{"formula": "K2CdSiTe4", "sg": "Fmm2", "case": "+0.75% biaxial strain in the (010) plane", "xc": "DFT-HSE06", "computed band gap [eV]": 1.39}
{"formula": "intermetallic HfMn2Ni9", "sg": "P4/mmm", "case": "+1.5% uniaxial strain along [100]", "xc": "DFT-HSE06", "computed band gap [eV]": 0.00}
{"formula": "tetragonal barium tungsten oxide", "xc": "mBEEF", "computed band gap [eV]": 5.15}
{"formula": "scandium titanium nitride (ScTi5N6)", "sg": "C2/m", "case": "at 2 GPa", "xc": "mTASK", "computed band gap [eV]": 0.00}
{"formula": "titanium tin oxide (TiSn2O6)", "sg": "P-31m", "xc": "evGW0@PBEsol", "computed band gap [eV]": 4.45}
{"formula": "tin zirconium oxide (SnZrO3)", "sg": "Amm2", "case": "+1% biaxial strain in the (010) plane, other dimensions held", "xc": "GLLB-SC", "computed band gap [eV]": 3.72}
{"formula": "InGa3Al2As2Sb4", "sg": "P1", "case": "+2% uniaxial strain along [010]", "xc": "DFT-HSE06", "computed band gap [eV]": 0.90}
{"formula": "Ir8Ag", "sg": "I4/mmm", "xc": "DFT-HSE06", "computed band gap [eV]": 0.00}